First-principles data

* MgHf2Ni4Al [P-3m1]: DFT-PBEsol ΔEf -0.47 eV atom⁻¹